Ag2CdSnTe3S (P1); r2SCAN; bulk modulus B: 43 GPa
wurtzite cadmium sulfide; r2SCAN; bulk modulus B: 60 GPa; vs experiment: bulk modulus = 62 GPa (wurtzite, 298 K)
triclinic AgPtF6 (silver platinum fluoride) (P-1); r2SCAN; bulk modulus B: 35 GPa
tetragonal ordered In0.5Al0.5P (P-4m2); r2SCAN; bulk modulus B: 79 GPa
MnFeGaO4 (Imma); r2SCAN+U; bulk modulus B: 185 GPa
orthorhombic BiNiTe (bismuth nickel telluride) (Pmn2_1); r2SCAN+rVV10; bulk modulus B: 85 GPa
Cs5Bi2Sb2 (C2/m); r2SCAN+rVV10; bulk modulus B: 13 GPa
tetragonal AgHg2GaTe4 (silver mercury gallium telluride) (I-42m); r2SCAN+rVV10; bulk modulus B: 46 GPa
hexagonal MnCo6As4 (manganese cobalt arsenide) (P-6m2); r2SCAN; bulk modulus B: 168 GPa
monoclinic InSbTe3 (P2/m); r2SCAN+rVV10; bulk modulus B: 31 GPa
orthorhombic ScAg3 intermetallic (Pmmn); r2SCAN; bulk modulus B: 99 GPa
triclinic LuWO4 (lutetium tungsten oxide) (P-1); r2SCAN+U+rVV10; bulk modulus B: 167 GPa
Y3MgO (Pm-3m); r2SCAN; bulk modulus B: 74 GPa
orthorhombic CuCdVO4 (copper cadmium vanadium oxide) (Cmcm); r2SCAN+U; bulk modulus B: 118 GPa
monoclinic Cu2CdSiTe3S (Cm); r2SCAN; bulk modulus B: 59 GPa
orthorhombic ruthenium sesquisilicide (Pbcn); r2SCAN; bulk modulus B: 217 GPa
alpha-Bi(SeO3)Cl; r2SCAN+rVV10; bulk modulus B: 29 GPa
orthorhombic CsTmCdTe3 (cesium thulium cadmium telluride) (Cmcm); r2SCAN+rVV10; bulk modulus B: 23 GPa
monoclinic Be2GeSiN4 (Pc); r2SCAN; bulk modulus B: 222 GPa
tetragonal V2SiO5 (I4_1/amd); r2SCAN; bulk modulus B: 201 GPa
orthorhombic AcPt2In4 intermetallic (Pnma); r2SCAN; bulk modulus B: 92 GPa
c-hafnium oxide; r2SCAN; bulk modulus B: 271 GPa; vs experiment: HfO2 (PbCl2 type, Pnma): bulk modulus = 340 GPa
tetragonal SrCdBi2 intermetallic (I4/mmm); r2SCAN; bulk modulus B: 35 GPa
monoclinic Sc2HfN3 (scandium hafnium nitride) (C2/m); r2SCAN; bulk modulus B: 234 GPa
orthorhombic La3AlO6 (lanthanum aluminum oxide) (Cmc2_1); r2SCAN; bulk modulus B: 125 GPa
orthorhombic Sc5Ge2Bi2 (Cmce); r2SCAN; bulk modulus B: 73 GPa
orthorhombic SrBiO2Cl (Cmcm); r2SCAN+rVV10; bulk modulus B: 50 GPa
tetragonal Y4AgHg3 intermetallic (I4/mmm); r2SCAN+rVV10; bulk modulus B: 77 GPa
monoclinic K3GaS3 (potassium gallium sulfide) (P2_1/c); r2SCAN; bulk modulus B: 23 GPa
Cu3SeBr2 (Imm2); r2SCAN; bulk modulus B: 52 GPa
tetragonal AgIn2Se4 (silver indium selenide) (I-4); r2SCAN+rVV10; bulk modulus B: 34 GPa
cubic MgAl7 intermetallic (Fm-3m); LDA; bulk modulus B: 78 GPa